Simulation summary

Q: What does DFT-PBEsol give for Al2BaGa2PbSe8 (P422, no. 89)?
A: The energy of formation is -0.92 eV per atom.

Task: estimate the PBEsol+D3(BJ) result for Cs2AlF5 (P4/mmm).
Answer: energy of formation -3.28 eV per atom

Q: What does r2SCAN+D3(BJ) give for AuBaCuF6 (C2, no. 5)?
A: The energy of formation is -2.32 eV per atom.

Q: What does PET-MAD-S 1.6 (machine-learned potential) give for NbW3 (P42/mmc, no. 131)?
A: The energy of formation is 0.06 eV per atom.

Task: estimate the rev-vdW-DF2 result for Au2CdS3SiTe (Cm, no. 8) (remark: doubtful: it includes the strain energy of another functional's geometry).
Answer: energy of formation -0.27 eV per atom

Task: estimate the TM result for BaYNO (P4/mmm).
Answer: energy of formation -1.87 eV per atom

Q: What does mBEEF give for MgPb2SnTe4 (C2/m, no. 12) (remark: doubtful: it includes the strain energy of another functional's geometry)?
A: The energy of formation is -0.47 eV per atom.

Q: What does DFT (LDA) give for BaCuSbSe3 (P21/m, no. 11) (remark: doubtful: it includes the strain energy of another functional's geometry)?
A: The energy of formation is -0.84 eV per atom.

Q: What does DFT-HSE06 give for Al2Ru3Si (Cmmm, no. 65)?
A: The energy of formation is -0.91 eV per atom.

Q: What does DFT-r2SCAN give for InS3Sc (R3c, no. 161)?
A: The energy of formation is -1.47 eV per atom.

Task: estimate the SG4 result for IrNbZn (P-62m, no. 189).
Answer: energy of formation -0.41 eV per atom

Task: estimate the vdW-DF-cx result for Bi6CaIn3Sr2 (C2/m, no. 12).
Answer: energy of formation -0.53 eV per atom

Task: estimate the DFT-r2SCAN result for Ca4ZnCd3Si4 (Imm2).
Answer: energy of formation -0.42 eV per atom

Q: What does PET-MAD-S 1.6 (machine-learned potential) give for CTiV (I-42d, no. 122)?
A: The energy of formation is -0.67 eV per atom.

Task: estimate the HSE06+D3(BJ) result for In3GaSb4Se4 (Cm).
Answer: energy of formation -0.34 eV per atom

Q: What does WC give for AsBe2P3Si2 (C2, no. 5) (remark: doubtful: it includes the strain energy of another functional's geometry)?
A: The energy of formation is -0.35 eV per atom.

Q: What does MACE-MPA-0 (machine-learned potential) give for AsAuIn4Sb4 (Imm2, no. 44)?
A: The energy of formation is -0.07 eV per atom.

Task: estimate the N12 result for LaMgP2Pt2 (P-3m1, no. 164).
Answer: energy of formation -1.02 eV per atom

Task: estimate the DFT-PBEsol result for BrClF4HfK2 (Cm, no. 8).
Answer: energy of formation -2.90 eV per atom

Q: What does DFT-PBEsol give for NY2 (I41/amd, no. 141)?
A: The energy of formation is -1.16 eV per atom.

Task: estimate the SCAN+rVV10 result for CaCdO2 (Pnma, no. 62).
Answer: energy of formation -2.23 eV per atom

Task: estimate the DFT (LDA) result for AsBr6MgRb (P312, no. 149).
Answer: energy of formation -1.39 eV per atom

Task: estimate the r2SCAN+D3(BJ)-ATM result for Na3S2SbSe2 (Fmm2, no. 42).
Answer: energy of formation -0.95 eV per atom

Task: estimate the DFT-PBEsol result for BaCdAgGe2 (I-4m2).
Answer: energy of formation -0.41 eV per atom